Calculated properties

Q: What does rev-vdW-DF2//r²SCAN+rVV10 give for the reaction Hf(NMe2)4 → C8H23HfN4* + H* (by C-H scission; Hf(NMe2)4 = tetrakis(dimethylamido)hafnium) at a full inhibitor layer of 1,3-diisopropylimidazol-2-ylidene (bound by IiPr → IiPr*; 1.3 per nm²), less one molecule per cell, on clean Cu(111) (1.48 nm² supercell) (remark: not checked against measurements; an unconfirmed saddle)?
A: The transition-state energy (relative to the separated reactants) is -0.32 eV and the activation barrier (from the adsorbed state) is 0.72 eV.

Q: What does transition-state theory on rev-vdW-DF2//r²SCAN+rVV10 give for the reaction O-H* + MoO2(acac)2 → O-MoO2(acac)* + Hacac (MoO2(acac)2 = bis(acetylacetonato)dioxomolybdenum) on O-covered TiN(111) (1 ML O in the sites the next N layer would occupy), 1/3 of the O carrying H (at a gas pressure of 10 Pa, in a 1.62 nm² simulation cell) (remark: this method missed its lab check on sticking probabilities; a structure isn't fully relaxed; includes a rearrangement of the surface; other bonds change too; the path was followed in a higher electronic state)?
A: The Arrhenius activation energy of the reaction from the adsorbed state (250 °C) is 1.42 eV and the log10 of the rate constant of the reaction from the adsorbed state in s⁻¹ (250 °C) is -0.7.

Q: What does r²SCAN+rVV10 give for (cyclopentadienyl)trimethoxohafnium adsorbed on a full inhibitor layer of butanethiol (bound by BuSH → C4H9S* + ½ H2; 6.1 per nm²) on clean W(110) (1.48 nm² supercell)?
A: The shortest distance from the molecule's O to an inhibitor's H is 2.62 Å, the height of the precursor's Hf above the undisturbed layer's top heavy atom is 3.6 Å and the net Bader charge of the adsorbed molecule is 0.00 e.

Task: estimate the rev-vdW-DF2//r²SCAN+rVV10 result for the reaction Mo(PhEt)2 → C16H19Mo* + H* (by C-H scission; Mo(PhEt)2 = bis(ethylbenzene)molybdenum) on clean C54-TiSi$_{2}$(001) (1.57 nm² supercell) (remark: r2SCAN+rVV10 missed its lab check on barriers; a higher saddle may lie on the way; crowded by its periodic images; the adsorbed molecule has a nearly broken bond; the slab has a lower form).
Answer: activation barrier (from the adsorbed state) 0.35 eV

Q: What does transition-state theory on optB88-vdW//r²SCAN+rVV10 give for the reaction HfCp2Me2 → HfC6H8* + C5H5* + CH3* (in which further bonds part too; HfCp2Me2 = bis(cyclopentadienyl)dimethylhafnium) on clean Mo(110) (at a gas pressure of 10 Pa, in a 1.12 nm² simulation cell) (remark: r2SCAN+rVV10 missed its lab check on sticking probabilities; a higher saddle may lie on the way; other bonds change too; the adsorbed molecule has a nearly broken bond; the saddle covers only part of the step; with estimated vibrations)?
A: The Arrhenius activation energy of the reaction from the adsorbed state (250 °C) is 0.09 eV and the log10 of the rate constant of the reaction from the adsorbed state in s⁻¹ (250 °C) is 11.9.

Task: estimate the r²SCAN+rVV10 result for the reaction MoF6 → MoF5* + F* (opening one of the surface's Si-N bonds) on (0001) face of beta-Si$_{3}$N$_{4}$ carrying 6.0 silicon-hydrogen bonds and 6.0 NH groups per square nanometre (1.50 nm² supercell) (remark: not checked against measurements).
Answer: reaction energy (from the separated reactants to the adsorbed products) 0.12 eV

Task: estimate the transition-state theory on ωB97M-V//r²SCAN+rVV10 result for the reaction [C6H4FN]H* + Hf(NMe2)4 → [C6H4FN]Hf(NMe2)3* + HNMe2 (Hf(NMe2)4 = tetrakis(dimethylamido)hafnium) at a full inhibitor layer of FC6H4NH2 (bound by FC6H4NH2 + OH* → C6H5NF* + H2O; 3.3 per nm²) on a-HfO$_{2}$ (6.7 OH/nm²) (at a gas pressure of 10 Pa, in a 1.19 nm² simulation cell) (remark: not checked against measurements; an unconfirmed saddle; one patch of a glass that a learned potential made; other bonds change too; with estimated vibrations).
Answer: log10 of the net rate per site in s⁻¹, ignoring competing reactions (150 °C) -11.3, log10 of the net rate per site in s⁻¹, ignoring competing reactions (250 °C) -10.6 and log10 of the net rate per site in s⁻¹, ignoring competing reactions (350 °C) -10.0

Q: What does r²SCAN+rVV10 give for MoCl5 adsorbed on a full inhibitor layer of butanethiol (bound by BuSH → C4H9S* + H*; 3.6 per nm²), less one molecule per cell, on bare CoSi$_{2}$(111) with the surface stacking sequence Si/Co/Si (1.10 nm² supercell) (remark: not checked against measurements)?
A: The molecular adsorption energy (negative if bound) is -2.59 eV.

Task: estimate the transition-state theory on ωB97M-V//r²SCAN+rVV10 result for the reaction O-H* + AlH3(NMe3) → O-AlH2(NMe3)* + H2 (AlH3(NMe3) = trihydrido(trimethylamine)aluminium) on a-SiO$_{2}$ (4.1 OH/nm²) (at a gas pressure of 10 Pa, in a 1.45 nm² simulation cell) (remark: not checked against measurements; one patch of a glass that a learned potential made; the slab has a lower form).
Answer: log10 of the rate constant of desorption of the gaseous product in s⁻¹ (250 °C) 12.6

Q: What does r²SCAN+rVV10 give for the reaction MoCl5 → MoCl4* + Cl* on germanium (100) surface, 2×1 dimer reconstruction, with one hydrogen atom on each dimer atom (1.28 nm² supercell) (remark: this method missed its lab check on barriers; a lower path may exist; an electron probably moves on adsorption)?
A: The activation barrier (from the adsorbed state) is 1.05 eV.

Task: estimate the r²SCAN+rVV10 result for the reaction O-H* + MoCl5 → O-MoCl4* + HCl at a full inhibitor layer of aniline (bound by aniline + OH* → C6H6N* + H2O; 3.3 per nm²), less one molecule per cell, on hydroxylated hexagonal La2O3(0001), with 10.0 OH per nm² (1.20 nm² cell) (remark: not checked against measurements; other bonds change too; the slab has a lower form; the surface has many forms, and lower ones may exist).
Answer: reaction energy (from the separated reactants to the separated products) -1.94 eV

Q: What does transition-state theory on rev-vdW-DF2//r²SCAN+rVV10 give for the reaction Hf(MeCp)2Me(OMe) → Hf(MeCp)2(OMe)* + Me* (Hf(MeCp)2Me(OMe) = methoxo(methyl)bis(methylcyclopentadienyl)hafnium) on clean (110) surface of NiAl (at a gas pressure of 10 Pa, in a 0.92 nm² simulation cell) (remark: this method missed its lab check on sticking probabilities; with estimated vibrations)?
A: The log10 of the rate constant of the reaction from the adsorbed state in s⁻¹ (250 °C) is 1.0.

Task: estimate the transition-state theory on HSE06-D3(BJ)//r²SCAN+rVV10 result for the reaction [C6H6N]* + MoCl5 → Cl* + [C6H6N]MoCl4* at a full inhibitor layer of aniline (bound by aniline + OH* → C6H6N* + H2O; 3.9 per nm²) on a-Ta$_{2}$O$_{5}$ (4.7 OH/nm²) (at a gas pressure of 10 Pa, in a 1.27 nm² simulation cell) (remark: not checked against measurements; from a constrained structure, not a true saddle; its electronic state is in doubt; one patch of a glass that a learned potential made; the adsorbed precursor is ionized, so this holds only at about one per cell; the slab has a lower form; the top may be a constrained point on the way into the layer; the top of the way in, as none of the reaction's own was located; with estimated vibrations).
Answer: log10 of the forward rate per site in s⁻¹, ignoring the reverse reaction (400 °C) 2.0

Q: What does transition-state theory on optB88-vdW//r²SCAN+rVV10 give for H2 adsorbed on a-TiO$_{2}$ (4.1 OH/nm²) bearing O-Ru(C$_{6}$H$_{6}$)(chd·H)* formed by O-H* + Ru(C$_{6}$H$_{6}$)(chd) → O-Ru(C$_{6}$H$_{6}$)(chd·H)* (at a gas pressure of 10 Pa, in a 1.46 nm² simulation cell) (remark: not checked against measurements; one patch of a glass that a learned potential made)?
A: The log10 of the equilibrium fractional coverage by the intact molecule, ignoring reactions (250 °C) is -7.4.

Task: estimate the r²SCAN+rVV10 result for MoO2Cl2 adsorbed on a full inhibitor layer of (dimethylamino)trimethylsilane (bound by SiMe3(NMe2) + H* → SiC3H9* + C2H7N; 2.3 per nm²) on hydroxylated rutile SnO$_{2}$ (110) slab with 4.7 terminal OH/nm² and 4.7 bridging OH/nm² (1.29 nm² supercell) (remark: not checked against measurements; sensitive to the slab's thickness).
Answer: molecular adsorption energy (negative if bound) -0.38 eV

Q: What does rev-vdW-DF2//r²SCAN+rVV10 give for (cyclopentadienyl)tris(dimethylamido)hafnium adsorbed on a full inhibitor layer of 1-octanethiol (bound by OctSH → C8H17S* + ½ H2; 5.7 per nm²), less one molecule per cell, on clean Ru(0001) (1.57 nm² supercell) (remark: not checked against measurements; the reference layer relaxed to a lower form)?
A: The molecular adsorption energy (negative if bound) is -0.54 eV.

Q: What does optB88-vdW//r²SCAN+rVV10 give for the reaction [C4H9S]* + MoO2Cl2 → Cl* + [C4H9S]MoO2Cl at a full inhibitor layer of butanethiol (bound by BuSH → C4H9S* + ½ H2; 7.0 per nm²) on clean Rh(111) (0.99 nm² supercell) (remark: not checked against measurements; a lower path may exist; an inhibitor lifts off the surface, over an unknown barrier; from a constrained structure, not a true saddle; includes a rearrangement of the surface; its electronic state is in doubt; r2SCAN+rVV10's magnetism here may be an artefact)?
A: The transition-state energy (relative to the separated reactants) is 4.48 eV and the activation barrier (from the adsorbed state) is 5.06 eV.

Task: estimate the transition-state theory on r²SCAN+rVV10 result for the reaction O-H* + Ru(cymene)(chd) → O-Ru(chd)(cymene·H)* (Ru(cymene)(chd) = (1,3-cyclohexadiene)(p-cymene)ruthenium) on hydroxylated m-ZrO$_{2}$(-111) slab carrying 4.5 bridging OH per nm² (at a gas pressure of 10 Pa, in a 1.33 nm² simulation cell) (remark: this method missed its lab check on sticking probabilities; a lower path may exist; the product can fall back, so it assumes a further step that takes 1 s; with estimated vibrations).
Answer: log10 of the net rate per site in s⁻¹, ignoring competing reactions (150 °C) -17.5, log10 of the net rate per site in s⁻¹, ignoring competing reactions (250 °C) -17.0, log10 of the net rate per site in s⁻¹, ignoring competing reactions (350 °C) -16.8 and log10 of the net rate per site in s⁻¹, ignoring competing reactions (450 °C) -16.5

Q: What does transition-state theory on HSE06-D3(BJ)//r²SCAN+rVV10 give for the reaction O-H* + Ru(tmm)(CO)3 → O-Ru(CO)3(tmm·H)* (Ru(tmm)(CO)3 = tricarbonyl(trimethylenemethane)ruthenium) at a full inhibitor layer of butylphosphonic acid (bound by BuPO3H2 → PC4H10O3* + H*; 2.8 per nm²), less one molecule per cell, on wurtzite CoO(0001) with 5.7 bridging OH per nm² (a model of cobalt's native oxide) (1.40 nm² cell, gas at 10 Pa) (remark: not checked against measurements; the reference layer relaxed to a lower form; with estimated vibrations)?
A: The Arrhenius activation energy of the reaction from the adsorbed state (250 °C) is 1.70 eV, the log10 of the rate constant of the reaction from the adsorbed state in s⁻¹ (250 °C) is -3.5, the log10 of the reverse rate constant in s⁻¹ (250 °C) is 2.1 and the log10 of the forward rate per site in s⁻¹, ignoring the reverse reaction (250 °C) is -8.5.

Task: estimate the r²SCAN+rVV10 result for HfCl4 adsorbed on a full inhibitor layer of pyridine (bound by pyridine → C5H4N* + ½ H2; 5.2 per nm²), less one molecule per cell, on bare TaN(100), cubic phase, distorted (1.54 nm² supercell) (remark: the ideal slab's distortion is peculiar to this cell).
Answer: shortest distance from the molecule's Cl to the surface's Ta 2.53 Å, shortest distance from the molecule's Hf to an inhibitor's C 2.20 Å, height of the precursor's Hf above the undisturbed layer's top heavy atom -0.4 Å and net Bader charge of the adsorbed molecule -0.44 e

Q: What does rev-vdW-DF2//r²SCAN+rVV10 give for the reaction O-H* + Hf(MeCp)2Me(OMe) → O-Hf(MeCp)2Me* + MeOH (Hf(MeCp)2Me(OMe) = methoxo(methyl)bis(methylcyclopentadienyl)hafnium) on Si(100)-(2×1) surface with one OH and one H per dimer and all OH groups aligned on one side of the row (1.18 nm² supercell) (remark: not checked against measurements)?
A: The reaction energy (from the separated reactants to the adsorbed products) is -1.12 eV, the reaction energy (from the separated reactants to the separated products) is -0.44 eV and the desorption energy of the gaseous product is 0.68 eV.